First-principles data

Task: estimate the r2SCAN ΔSCF on HSE06 geometries result for a Ga atom (bonded to 4 N at 1.94 to 1.96 Å; 1.9 Å from the defect's centre; 1.6 Å into the Al0.25Ga0.75N from the interface at the N face (000-1) of Al0.25Ga0.75N) at an N dangling bond (backed by three Ga) (charge 0; spin moment 1 μB; 1.2 Å into the Al0.25Ga0.75N from the interface at the N face (000-1) of Al0.25Ga0.75N) in a stack of Al2O3 on (0001) Al0.25Ga0.75N (remark: atoms' shifts narrowly missed their lab check; one small model of the interface; the glass has partly ordered; the mean of any spin-split line).
Answer: EB(Ga 2p) − ⟨EB⟩(Ga 2p inside defect-free Al0.25Ga0.75N) 0.16 eV